Simulation summary

aluminum monophosphide (AlP) (Pbam) by LAK => magnetic moment 0.00 μB/atom
GaHfSbO$_6$ (P2$_1$/c) by r²SCAN+rVV10 => formation energy -2.49 eV/atom
Ru2P2S (Pnma) by r²SCAN+rVV10 => formation energy -0.59 eV/atom
RePdP$_2$ (Pnma) by r²SCAN+rVV10 => density 9.45 g/cm³, energy above competing phases 52 meV/atom, cohesive energy 5.30 eV/atom, states at Fermi level 0.34 per eV per atom
Y$_5$N$_4$ (R$\bar{3}$m) by r²SCAN => formation energy -1.58 eV/atom
NaV(SO$_4$)F$_2$ (P2$_1$/c) by r²SCAN+U => bulk modulus 48 GPa
CaTi$_2$Te$_5$ (C2/m) by r²SCAN => formation energy -1.06 eV/atom
SiN2O7 (P-1) by r²SCAN+rVV10 (remark: the magnetic order is undecided) => largest atomic moment 0.56 μB, magnetisation 0.00 T, lead of parallel spins over the best other order -9 meV per magnetic atom
BaIrO$_4$ (Pm) by r²SCAN => shear modulus 35 GPa, Young's modulus 91 GPa
LaY2H6 (Immm) by r²SCAN => mass that the first step gives off as H2 0.62 %
AgNbSiS$_4$ (R$\bar{3}$m) by r²SCAN+rVV10 => magnetic moment 0.00 μB/atom
Mn$_2$Zn (I4/mmm) by r²SCAN => computed band gap 0.00 eV
Ba$_4$Zn$_3$Fe$_2$Si$_3$O$_{16}$ (P2$_1$) by HSE => computed least direct gap 4.47 eV
Ni$_{16}$O$_{15}$(OH)$_2$ (P$\bar{1}$) by r²SCAN+U+rVV10 => volume 8.8 Å³/atom
V$_9$InSn$_2$ (Cmcm), (001) face by GGA-PBEsol => work function 4.61 eV
BaHg$_2$(AsO$_4$)$_2$ (P$\bar{1}$) by r²SCAN => formation energy -1.46 eV/atom
LiMnFeIrPt$_2$ (P4/mmm) by r²SCAN => density 13.98 g/cm³, energy above competing phases 209 meV/atom, cohesive energy 4.98 eV/atom, states at Fermi level 0.38 per eV per atom
AlF (I4mm) by r²SCAN => magnetic moment 0.00 μB/atom
braunite (Mn$_7$SiO$_{12}$) by r²SCAN+U => gain of a spin spiral over the lowest collinear order 0.0 meV per magnetic atom, share of a twist's cost that competing couplings take away 0.00 %, angle from collinear of the spiral's nearest spins that turn 0.00 °, twist of the spin spiral 0 ° per nm
MgGaZrN3 (R3m) by HSE => computed least direct gap 3.11 eV, computed band gap with spin-orbit coupling 2.59 eV
ZrTiVMn$_3$ (P6$_3$mc) by r²SCAN => largest atomic moment 2.71 μB, magnetisation 0.43 T, size of the spin polarisation at Fermi level 17 %
Nb$_4$Fe$_2$Ge (Cmmm) by GGA-PBEsol => shear modulus 104 GPa, Young's modulus 267 GPa
potassium monoferrite (KFeO$_2$) (R3) by r²SCAN => density 2.92 g/cm³, energy above competing phases 94 meV/atom, cohesive energy 4.51 eV/atom
SrAg$_5$Bi$_3$ (P1) by r²SCAN => density 8.89 g/cm³, energy above competing phases 33 meV/atom, cohesive energy 2.76 eV/atom, states at Fermi level 0.19 per eV per atom